Simulation summary

compound, case, method, shortest bond from adsorbate Rh to surface Rh [Å], shortest bond from adsorbate N to surface Rh [Å], shortest bond from adsorbate C to surface Rh [Å], Rh-N bond length within the adsorbate [Å], longest C-N bond length within the adsorbate [Å], C-C bond length within the adsorbate [Å]
Rh(Me-amd)(CO)2 adsorbed on Rh(111) precovered with 1.9 Me-amd per nm², "1.57 nm² cell, Me-amd: N,N'-dimethylacetamidinate", rev-vdW-DF2, 2.56, 2.07, 2.11, 2.27, 1.48, 1.51